RPBE//rev-vdW-DF2 predicts that the reaction Ti(CH3CH(CH2)CH3)CpCl2* + H* → TiCpCl2* + CH3CH(CH3)CH3* on Al-terminated γ-TiAl(110) (remark: the barrier may be far too high, as the path may not begin at the reactant's lowest pose) has an E_TS − E_IS, with the reactants adsorbed separately as the initial state of 1.17 eV.
rev-vdW-DF2 gives the reaction Ru(EtCp)2* + H* → Ru(EtCp)* + EtCpH* on Ru(0001) precovered with 10.1 H per nm² (1.59 nm² cell, EtCpH: 1-ethylcyclopentadiene) (remark: this method missed its lab check on clean surfaces' barriers; the search may have missed a lower arrangement of the layer; the path may rise further; only an estimate, as no saddle converged) an E_TS − E_IS, with the reactants adsorbed separately as the initial state of 1.09 eV.
r²SCAN+rVV10//rev-vdW-DF2 gives the reaction Al(CH3)3Cl* + WCl4* → Al(CH3)2Cl* + W(CH3)Cl4* on W(110) (remark: the same calculation in rev-vdW-DF2 missed its lab check; a bond is so stretched that an adsorbate may be little more than its pieces; the barrier may be far too high, as the path may not begin at the reactant's lowest pose; the path may not begin at the reactant's pose; only an estimate, as no saddle converged) an E_TS − E_IS, with the reactants adsorbed separately as the initial state of 2.00 eV.
optB88-vdW//rev-vdW-DF2 gives the reaction Ta(NH)Br3* + H* → Ta(NH)Br2* + HBr* on N-terminated ε-TaN(10-11) (remark: the same calculation in rev-vdW-DF2 missed its lab check; the path may rise further; only an estimate, as no saddle converged) an E_TS − E_IS, with the reactants adsorbed separately as the initial state of 4.54 eV.
optB88-vdW//rev-vdW-DF2 predicts that the reaction Co(tmeda)Cl2* + Al(C2H5)3* → Co(tmeda)Cl* + Al(C2H5)3Cl* on Al/Co-terminated CoAl(110) (tmeda: tetramethylethylenediamine) (remark: the same calculation in rev-vdW-DF2 missed its lab check; only an estimate, as no saddle converged) has an E_TS − E_IS, with the reactants adsorbed separately as the initial state of 1.01 eV.
optB88-vdW//rev-vdW-DF2 gives the reaction MoHCp(CO)3* + H* → MoH(CO)3* + CpH* on Mo(110) (remark: the same calculation in rev-vdW-DF2 missed its lab check; only an estimate, as no saddle converged; further bonds break past the saddle) an E_TS − E_IS, with the reactants adsorbed separately as the initial state of 3.48 eV.
rev-vdW-DF2 gives the reaction cyclo[CH(O)CHCHCHCH]* + O* → cyclo[CCHCH(O)CHCH]* + OH* on Ir(211) (remark: this method missed its lab check; a much lower path may exist) an E_TS − E_IS, with the reactants adsorbed separately as the initial state of 2.10 eV.
rev-vdW-DF2 predicts that the reaction Ir(acac)3* + H* → Ir(acac)2* + Hacac* on Si-terminated IrSi(011) (axes b < a < c) (Hacac: acetylacetone (enol), acac: acetylacetonate) (remark: this method missed its lab check; only an estimate, as no saddle converged) has an E_TS − E_IS, with the reactants adsorbed separately as the initial state of 1.94 eV.
rev-vdW-DF2 predicts that the surface reaction TiHBr3_ads + H_ads → TiBr3_ads + H2_ads on Al-terminated Al3Ti(110) (remark: this method missed its lab check; the saddle is only one stage's, and another may be higher; DFT didn't follow the whole path) has an E_TS − E_IS, with the reactants adsorbed separately as the initial state of 0.89 eV.
optB88-vdW//rev-vdW-DF2 predicts that the reaction Rh(CH2CHCH2)3* + H* → Rh(CH2CHCH2)2* + CH3CHCH2* on Rh(211) (remark: the same calculation in rev-vdW-DF2 missed its lab check; the saddle is only one stage's, and another may be higher; DFT didn't follow the whole path) has an E_TS − E_IS, with the reactants adsorbed separately as the initial state of 1.13 eV.
rev-vdW-DF2 gives the reaction Co(acac)* + H* → Co* + Hacac* on Co/Si-terminated CoSi(100) (Hacac: acetylacetone (enol), acac: acetylacetonate) (remark: this method missed its lab check; the saddle is only one stage's, and another may be higher; DFT didn't follow the whole path) an E_TS − E_IS, with the reactants adsorbed separately as the initial state of 1.87 eV.
optB88-vdW//rev-vdW-DF2 gives the elementary step CH3C(O)CHO* + O* → CH3C(O)CO* + OH* on Cu(111) (remark: the same calculation in rev-vdW-DF2 missed its lab check) an E_TS − E_IS, with the reactants adsorbed separately as the initial state of 1.19 eV.
optB88-vdW//rev-vdW-DF2 predicts that the reaction Al(N(CH3)2)3* + RhCl(PF3)2* → Al(N(CH3)2)3Cl* + Rh(PF3)2* on Al/Rh-terminated RhAl(110) (remark: the same calculation in rev-vdW-DF2 missed its lab check; the saddle is only one stage's, and another may be higher; a much lower path may exist; DFT didn't follow the whole path) has an E_TS − E_IS, with the reactants adsorbed separately as the initial state of 2.27 eV.
RPBE//rev-vdW-DF2 predicts that the reaction TiNI2* + H* → TiNI* + HI* on the N/Ti-terminated TiN(100) surface (remark: only an estimate, as no saddle converged) has an E_TS − E_IS, with the reactants adsorbed separately as the initial state of 2.18 eV.
rev-vdW-DF2 predicts that the surface reaction Al(CH3)2Cl2(ads) + RuCl(CO)3(ads) → Ru(CH3)Cl(CO)3(ads) + Al(CH3)Cl2(ads) on Al-terminated RuAl(100) (remark: this method missed its lab check) has an E_TS − E_IS, with the reactants adsorbed separately as the initial state of 2.00 eV.
optB88-vdW//rev-vdW-DF2 predicts that the Langmuir–Hinshelwood step Si2H6* + Cl* → SiH3SiH2* + HCl* on the Ni-terminated (100) face of δ-Ni2Si (lattice parameters b < a < c) (remark: the same calculation in rev-vdW-DF2 missed its lab check) has an E_TS − E_IS, with the reactants adsorbed separately as the initial state of 1.29 eV.